Computed values

We ran r2SCAN meta-GGA on substitutional Si on the Cu sublattice at the (211) twin boundary in θ-CuAl$_2$ (substituting for Cu 3.1 Å from the boundary plane, one solute atom per 0.74 nm²) (remark: not checked against measurements) and found that its impurity segregation energy with respect to a substitutional lattice site in bulk CuAl$_2$ (negative if bound) is 0.38 eV.
When S substituting for Cu at the coincidence interface of Al-terminated θ-CuAl2(001) with O-terminated α-quartz SiO2(0001) (substituting on the most compressed Cu site, one solute atom per 1.08 nm², matched at 3:5 surface cells, rotated by 15°, SiO2 strained by 3.5% and -0.4%) is calculated with r2SCAN meta-GGA (remark: not checked against measurements; an idealized interface, with no sites tried inside the SiO2; the partner has distorted), the impurity segregation energy with respect to a substitutional lattice site in bulk CuAl$_2$ (negative if bound) is -0.37 eV.
When P substituting for Al at the coincidence interface of Al-terminated θ-CuAl2(001) with two sheets of graphene (one solute atom per 1.08 nm², matched at 3:20 surface cells, rotated by 15°, graphene strained by 3.5% and -0.4%) is calculated with r2SCAN+rVV10 (remark: not checked against measurements; an idealized interface, with no sites tried inside the graphene), the segregation energy at the most stable site, relative to a substitutional site in bulk CuAl$_2$ (negative = favorable segregation) is -0.70 eV.
When S substituting for Cu at the metastable form of the coincidence interface of Al-terminated θ-CuAl2(001) with N-terminated WC-type TaN(0001) (substituting on the most open Cu site, one solute atom per 1.08 nm², matched at 3:15 surface cells, rotated by 15°, TaN strained by 0.1% and -3.7%) is calculated with r2SCAN meta-GGA (remark: not checked against measurements; an idealized interface, with no sites tried inside the TaN; the clean interface may be only metastable; a lower structure may exist; the solute relaxes over 1 Å off that site), the impurity segregation energy with respect to a substitutional lattice site in bulk CuAl$_2$ (negative if bound) is -1.34 eV.